When Fe(i) in monoclinic hafnium(IV) oxide (P2_1/c) (charge +1, spin 3/2, about Ci symmetry, nucleus: O with 4 Hf at 2.16 to 2.26 Å, 3.11 Å from the atom with the most spin, mean of 2 alike) is calculated with HSE, the principal ¹⁷O hyperfine value (smallest in size) is 1.00 MHz, the principal ¹⁷O hyperfine value (middle in size) is 1.41 MHz, the principal ¹⁷O hyperfine value (largest in size) is 1.58 MHz and the core-polarization part of the isotropic ¹⁷O hyperfine coupling is -0.19 MHz.
When Au(Si) in α-quartz silicon(IV) oxide (P3_221) (charge +1, spin 1, about C1 symmetry, nucleus: O with 1 Si at 1.67 Å and 1 Au at 1.89 Å, 1.89 Å from the atom with the most spin, mean of 2 alike) is calculated with HSE, the principal ¹⁷O hyperfine value (smallest in size) is 22.0 MHz, the principal ¹⁷O hyperfine value (middle in size) is 26.2 MHz, the principal ¹⁷O hyperfine value (largest in size) is -66.3 MHz and the core-polarization part of the isotropic ¹⁷O hyperfine coupling is 25.0 MHz.